Calculated properties

formula, symmetry, system, functional, remark, result
"rearranged form of amorphous Si3N4 with F and NH, after replacing 3.4 N per nm² by 3 F each", -, 1.16 nm² cell, r²SCAN+rVV10, "a rebuilt layer, which a real surface needn't reach; one patch of a glass that a learned potential made", "mean QTAIM (Bader) atomic charge in the starting surface, surface Si subsequently bonded to 1 added F 3.22 e; mean Bader charge of surface Si bonded to 1 added F, after modification 3.27 e; mean Si–N back-bond length before modification, for back bonds that stay intact, surface Si bonded to 1 of the added F 1.745 Å; mean bond distance from surface Si carrying 1 added F to its back-bonded N neighbours, intact bonds, after modification 1.751 Å"
gaseous HfCl(NMe2)3, -, -, PBE0-D3(BJ), -, permanent dipole moment 2.96 D; highest occupied molecular orbital (HOMO) energy -6.40 eV; computed ε_LUMO − ε_HOMO 6.04 eV; zero-point vibrational energy 644.0 kJ/mol; S° at T = 298 K 561 J/(mol K); harmonic wavenumber of the strongest infrared band 2977 1/cm
polar dissociation of an isolated TiF₃Cl molecule to TiF₂Cl⁺ and F⁻ by electron impact, -, -, PBE0-D3(BJ)//ωB97X-D3(BJ), not checked against measurements, 0 K thermochemical threshold energy 11.50 eV
substitutional Cl on the O site in amorphous In-Zn-O (In:Zn = 5:1), -, "at an O site originally bonded to In at 2.04 Å, In at 2.11 Å, In at 2.15 Å, Fermi level at the conduction band minimum, against ½Cl2 and ½O2", HISS, a learned potential made the glass; not checked against measurements; one site in one model, formation energy in charge state +1 0.99 eV
c-boron nitride, -, "boron-site beryllium, charge -1, no free-carrier scattering, 1e20 defects/cm³", r²SCAN + T-matrix and Boltzmann transport, this method missed its lab check on dopants that give free carriers; the defect's scattering is probably a little low, relative reduction in κph (300 K) 14 %; Δ(1/κ) at room temperature 0.19 m K/kW
SiCl₂F on Co/Si-terminated CoSi(100), -, -, rev-vdW-DF2, -, q_ads (Bader) -0.25 e; adsorption-induced work function shift Δφ for a surface area of 1.17 nm² per adsorbate 0.63 eV; highest harmonic vibrational frequency of the adsorbate 823 1/cm
alpha-aluminum(III) oxide, -, "oxygen-site sulfur, neutral, 1e20 defects/cm³, averaged over directions", HSE06 (partly with r²SCAN force constants) + T-matrix and Boltzmann transport, the same calculation in r2SCAN missed its lab check, relative reduction in κph (300 K) 14 %; Δ(1/κ) at room temperature 4.5 m K/kW
amorphous-phase InGaZnO₄, -, "O atom (bonded to 3 In; 3.11 Å from the defect) (the higher in coupling of 2 such) at an O vacancy holding one H (charge -1; as H on metal; the missing O was bonded to 1 In, 1 Ga and 1 Zn; nearest metals In at 1.5 Å, Ga at 1.6 Å, Ga at 2.6 Å, Ga at 3.5 Å and Ga at 3.6 Å)", DFT-r2SCAN, "such values missed their lab check; a learned potential made the glass; the structure isn't a minimum in HSE06; metals trap two of the electrons, and in HSE06 such forms are almost never as stable as charge +1", ¹⁷O quadrupolar coupling constant C_Q 5.12 MHz; asymmetry parameter η of the electric field gradient tensor 0.80
"(Mg, Ta)-codoped w-AlN with Mg on 25% and Ta on 12.5% of cation sites", -, "(0001) film at +2% biaxial strain, one quasi-random Al30Mg12Ta6N48 cell", DFT (LDA), not checked against measurements, vL along c at constant D 7.28 km s⁻¹
amorphous indium gallium zinc oxide with an atomic ratio of In:Ga:Zn = 2:1:1, -, "In atom (with a share of the trapped electrons; neighbours O at 2.04, 2.15, 2.28 and 2.29 Å; nearest metal In at 2.78 Å; 2.05 Å from the defect) at an O vacancy holding one H (charge -1; as H on metal; the missing O was bonded to 3 In and 1 Zn; nearest metals In at 2.0 Å, In at 2.1 Å, Zn at 2.3 Å, In at 2.5 Å and Zn at 3.3 Å)", DFT-r2SCAN, "not checked against measurements; a learned potential made the glass; it may ionize in a larger cell; metals trap two of the electrons, and in HSE06 such forms are almost never as stable as charge +1; includes a lasting rearrangement of the glass; without the cell's charged background, about 0.2 eV higher per unit of positive charge; with the core hole its sign may differ", initial-state In 1s core-level binding energy shift relative to the In average in the defect-free film 0.04 eV; initial-state In 1s core-level binding energy shift relative to the same atom in the defect-free structure 0.40 eV
O(Hf)2 dangling-bond defect near the a-HfO₂/ML-WS₂ interface, -, 1.2 Å into the amorphous HfO2 from interface 1, TASK, one site in one model; shallow levels aren't counted, charge state of lowest formation energy for EF from Ev to Ec of monolayer WS₂ -1 e
wurtzite ZnO, P63mc, "Pt on Zn's site, charge +1, spin 1/2, about Cs symmetry, nucleus: Zn with 4 O at 1.96 to 1.97 Å, 3.51 Å from the atom with the most spin, mean of 2 alike", DFT-HSE06, the isotropic part lacks core polarization, a_iso(⁶⁷Zn) -1.36 MHz; ⁶⁷Zn anisotropic hyperfine constant b (A∥ = a + 2b) 0.68 MHz
the reaction CCHCH(O)CHCCC* → CCHCH(O)CHCC* + C* on Ru(10-11), -, -, harmonic transition-state theory on RPBE//rev-vdW-DF2, -, log10 of the forward rate constant in s⁻¹ at 200 °C -1.2; log10 of the forward rate constant in s⁻¹ at 300 °C 1.4; log10 of the forward rate constant in s⁻¹ at 400 °C 3.2; base-10 logarithm of the per-site reverse rate constant in s⁻¹ at 300 °C and unit coverages -5.8
gaseous Co(CO)2(NO)(PH3)⁻, -, "doublet, anion of: dicarbonyl(nitrosyl)(phosphine)cobalt", ωB97X-D3(BJ), -, ZPE 1.346 eV
"H-transfer step from adsorbed C₂H₅ to the Rh(211) surface, C₂H₅* → CH₃CH* + H*", -, -, RPBE//rev-vdW-DF2, not checked against measurements, reaction energy with each species adsorbed separately -0.16 eV
Ag 4-atom cluster on α-cristobalite SiO₂(101) with 4.9 F per square nanometre, -, "lowest form found, unreacted with the surface", HSE06+D3(BJ)//r²SCAN+rVV10, the same calculation in r2SCAN+rVV10 missed its lab check, "cluster binding energy per atom vs. separated adatoms on the surface (positive = bound) 1.02 eV; average binding energy per atom of the supported cluster, free-atom reference (positive = bound) 1.27 eV; energy to split into supported clusters of 2 and 2 atoms 1.07 eV"